DFT results

When TaMnSi2 in Cmcm is calculated with r2SCAN, the ΔH$_{f}$ is -0.20 eV atom⁻¹.

When NbZrO$_{4}$ in No. 109 is calculated with r2SCAN, the ΔH$_{f}$ is -3.17 eV atom⁻¹.

We ran r2SCAN on WHf$_{3}$N$_{6}$ in No. 148 (no spin) and found that its density is 10.89 g/cm^3 and its cohesive energy of the solid is 7.05 eV atom⁻¹.

We ran r2SCAN on Cs$_{2}$Cm$_{2}$O$_{5}$ in No. 74 and found that its largest site-resolved magnetic moment is 5.82 μB, its magnetization is 0.78 T, its abs(P(E$_{F}$)) is 100 % and its ferromagnetic stabilization energy relative to the lowest competing magnetic order is 49 meV per magnetic atom.

We ran r²SCAN+U, by a search for non-collinear orders on Mo$_{4}$Fe$_{4}$MnMg$_{3}$O$_{16}$ in No. 3 and found that its total magnetic moment allowing for noncollinear order is 6.04 μB per formula unit.

We ran r2SCAN on Zn$_{4}$BaO$_{5}$ in No. 31 and found that its volume is 13.2 Å3/atom.

We ran r²SCAN+U on NiLu$_{2}$O$_{5}$ in No. 19 and found that its ΔH$_{f}$ is -2.75 eV atom⁻¹.

When GaNb$_{4}$C$_{2}$ in No. 63 is calculated with r2SCAN, the density is 7.91 g/cm^3, the decomposition energy (negative if stable) is 26 meV per atom, the cohesive energy of the solid is 6.85 eV atom⁻¹ and the DOS at E$_{F}$ is 0.42 per eV per atom.